Calculated properties

O vacancy with added H near the amorphous Al2O3/amorphous SiO2 interface, 1.2 Å into the amorphous Al2O3 from interface 1
functional: HISS
remark: one site in one model; shallow levels aren't counted; the passivant doesn't stay bonded at the defect; includes a wider rearrangement of the stack
preferred charge state for a Fermi level at the valence band top of amorphous Al2O3: 3 e
thermodynamically stable charge state for E_F at the a-Al2O3 CBM: -1 e